Calculated properties

Q: What does DFT-HSE06 give for the barium indium phosphide BaIn$_{2}$P$_{2}$ (space group P2/m)?
A: The calculated smallest valence-to-conduction band separation at the same k-point is 1.19 eV and the calculated E$_{g}$ (with SOC) is 1.19 eV.

Task: estimate the DFT-r2SCAN result for La$_{2}$Rh$_{2}$Sn intermetallic (space group Immm).
Answer: Drude plasma frequency 3.82 eV, v$_{F}$,rms 3.98 ×10⁵ m/s, ρ·λ 14.6 ×10⁻¹⁶ Ω m², minimum plasma energy ħω_p 2.95 eV, Drude plasma energy (maximum over directions) 4.80 eV and ρλ product along the best axis 10.1 ×10⁻¹⁶ Ω m²